Calculated properties

Formula & Symmetry & Theory & Result \\
\hline
monoclinic Sc$_6$GeAs$_3$S$_2$ & C2/m & r2SCAN meta-GGA & electrons per atom (filled shells, As 4s) 1.6; band centre from the Fermi level (filled shells, As 4s) -11.27 eV; electrons per atom (filled shells, As 4p) 4.1; band centre from the Fermi level (filled shells, As 4p) -3.11 eV; electrons per atom (filled shells, S 3p) 4.8; band centre from the Fermi level (filled shells, S 3p) -5.02 eV \\
orthorhombic K$_2$LiTiAs$_2$ & Ibam & r2SCAN+rVV10 & electrons per atom (filled shells, K 3p) 6.0; band centre from the valence band top (filled shells, K 3p) -15.04 eV; electrons per atom (filled shells, Ti 3d) 2.8; band centre from the valence band top (filled shells, Ti 3d) -1.54 eV; electrons per atom (filled shells, As 4s) 1.7; band centre from the valence band top (filled shells, As 4s) -10.19 eV \\
orthorhombic FeRhIrPt & Pmmm & r2SCAN meta-GGA & electrons per atom (filled shells, Pt 5d) 8.9; band centre from the Fermi level (filled shells, Pt 5d) -4.04 eV \\
Ca2Ru2Ga2C & C2/m & r2SCAN meta-GGA & electrons per atom (filled shells, C 2p) 3.1; band centre from the Fermi level (filled shells, C 2p) -4.10 eV \\
orthorhombic Ti$_2$NbSnN & Cmcm & r2SCAN meta-GGA & electrons per atom (filled shells, Sn 5p) 3.0; band centre from the Fermi level (filled shells, Sn 5p) -3.49 eV; electrons per atom (filled shells, N 2p) 4.1; band centre from the Fermi level (filled shells, N 2p) -5.79 eV \\
cubic BaIrAs & P2$_1$3 & r2SCAN+rVV10 & electrons per atom (filled shells, As 4p) 3.9; band centre from the Fermi level (filled shells, As 4p) -3.80 eV \\
TiFePd14 & P4/mmm & r2SCAN meta-GGA & electrons per atom (filled shells, Ti 3d) 2.6; band centre from the Fermi level (filled shells, Ti 3d) -2.71 eV; electrons per atom (filled shells, Fe 3d) 6.3; band centre from the Fermi level (filled shells, Fe 3d) -4.06 eV; electrons per atom (filled shells, Pd 4d) 9.3; band centre from the Fermi level (filled shells, Pd 4d) -2.72 eV \\
tetragonal Ca$_2$Pd$_4$GaAl$_3$ & P$\bar{4}$m2 & r2SCAN meta-GGA & electrons per atom (filled shells, Al 3p) 2.3; band centre from the Fermi level (filled shells, Al 3p) -2.85 eV \\
trigonal LaGdCu$_2$O$_4$ & P$\bar{3}$m1 & r2SCAN meta-GGA & electrons per atom (filled shells, Gd 4f) 7.1; band centre from the valence band top (filled shells, Gd 4f) -3.54 eV; electrons per atom (filled shells, Cu 3d) 9.5; band centre from the valence band top (filled shells, Cu 3d) -1.04 eV; electrons per atom (filled shells, O 2p) 4.9; band centre from the valence band top (filled shells, O 2p) -3.29 eV \\
NaMg2CoH8 & P-3m1 & r2SCAN meta-GGA & electrons per atom (filled shells, Co 3d) 8.1; band centre from the valence band top (filled shells, Co 3d) -2.01 eV; electrons per atom (filled shells, H 1s) 1.4; band centre from the valence band top (filled shells, H 1s) -3.28 eV \\
monoclinic ZnSbF$_5$ & P2$_1$/c & r2SCAN meta-GGA & electrons per atom (filled shells, F 2p) 5.7; band centre from the valence band top (filled shells, F 2p) -3.75 eV \\
monoclinic Rb$_3$K$_2$TlBr$_6$ & C2/m & r2SCAN+rVV10 & electrons per atom (filled shells, Tl 6p) 0.8; electrons per atom (filled shells, Br 4p) 5.7; band centre from the valence band top (filled shells, Br 4p) -1.14 eV \\
orthorhombic K$_2$Hg(BrO$_3$)$_2$(NO$_3$)$_2$ & Pnnm & r2SCAN meta-GGA & electrons per atom (filled shells, Br 4p) 2.4; band centre from the valence band top (filled shells, Br 4p) -6.18 eV; electrons per atom (filled shells, O 2p) 4.6; band centre from the valence band top (filled shells, O 2p) -2.79 eV \\
monoclinic AlGe & Cm & r2SCAN meta-GGA & electrons per atom (filled shells, Al 3p) 1.8; band centre from the Fermi level (filled shells, Al 3p) -4.84 eV; electrons per atom (filled shells, Ge 4s) 1.4; band centre from the Fermi level (filled shells, Ge 4s) -8.52 eV; electrons per atom (filled shells, Ge 4p) 2.9; band centre from the Fermi level (filled shells, Ge 4p) -3.28 eV \\
orthorhombic Zr$_5$Si$_2$Te$_2$ & Cmce & r2SCAN meta-GGA & electrons per atom (filled shells, Zr 4d) 3.3; band centre from the Fermi level (filled shells, Zr 4d) -2.23 eV; electrons per atom (filled shells, Si 3p) 2.9; band centre from the Fermi level (filled shells, Si 3p) -3.33 eV; electrons per atom (filled shells, Te 5s) 1.6; band centre from the Fermi level (filled shells, Te 5s) -12.73 eV \\
monoclinic LiTaSe$_3$ & C2 & r2SCAN meta-GGA & electrons per atom (filled shells, Ta 5d) 3.6; electrons per atom (filled shells, Se 4p) 4.6; band centre from the valence band top (filled shells, Se 4p) -2.30 eV \\
tetragonal Ruddlesden–Popper La-4310 & - & r2SCAN+U & electrons per atom (filled shells, O 2p) 4.9; band centre from the Fermi level (filled shells, O 2p) -3.25 eV \\
Sc3Ag4Ge4 & Immm & r2SCAN meta-GGA & electrons per atom (filled shells, Ge 4p) 3.4; band centre from the Fermi level (filled shells, Ge 4p) -3.17 eV \\
tetragonal Sr$_4$Ag$_3$Bi$_8$ & P$\bar{4}$m2 & r2SCAN+rVV10 & electrons per atom (filled shells, Ag 4d) 9.8; band centre from the Fermi level (filled shells, Ag 4d) -4.85 eV; electrons per atom (filled shells, Bi 6s) 1.9; band centre from the Fermi level (filled shells, Bi 6s) -10.61 eV; electrons per atom (filled shells, Bi 6p) 3.8; band centre from the Fermi level (filled shells, Bi 6p) -1.93 eV \\
tetragonal LaPd$_2$Al$_4$Si & P4/nmm & r2SCAN meta-GGA & electrons per atom (filled shells, La 5d) 2.2; band centre from the Fermi level (filled shells, La 5d) -2.55 eV; electrons per atom (filled shells, La 4f) 0.2; band centre from the Fermi level (filled shells, La 4f) -1.87 eV; electrons per atom (filled shells, Pd 4d) 9.3; band centre from the Fermi level (filled shells, Pd 4d) -4.12 eV \\
orthorhombic K$_2$EuNb$_5$O$_{15}$ & Pbam & r2SCAN meta-GGA & electrons per atom (filled shells, K 3p) 6.0; band centre from the valence band top (filled shells, K 3p) -11.66 eV; electrons per atom (filled shells, Eu 5d) 1.0; band centre from the valence band top (filled shells, Eu 5d) -3.01 eV; electrons per atom (filled shells, Eu 4f) 6.3; band centre from the valence band top (filled shells, Eu 4f) -1.01 eV \\
monoclinic Ti$_4$Nb$_2$C$_3$As$_3$ & C2/c & r2SCAN meta-GGA & electrons per atom (filled shells, Ti 3d) 2.8; band centre from the Fermi level (filled shells, Ti 3d) -2.60 eV; electrons per atom (filled shells, Nb 4d) 4.1; electrons per atom (filled shells, C 2p) 3.3; band centre from the Fermi level (filled shells, C 2p) -3.63 eV; electrons per atom (filled shells, As 4s) 1.6 \\
tetragonal Sr$_2$Pd$_3$ZnGa$_4$ & P$\bar{4}$m2 & r2SCAN meta-GGA & electrons per atom (filled shells, Ga 4p) 2.4; band centre from the Fermi level (filled shells, Ga 4p) -2.57 eV \\
triclinic C₁₂H₈AgN₃O₃S & P-1 & r2SCAN+rVV10 & electrons per atom (filled shells, N 2p) 2.9; band centre from the valence band top (filled shells, N 2p) -5.76 eV; electrons per atom (filled shells, H 1s) 0.7; band centre from the valence band top (filled shells, H 1s) -6.38 eV; electrons per atom (filled shells, S 3p) 3.7; band centre from the valence band top (filled shells, S 3p) -3.99 eV \\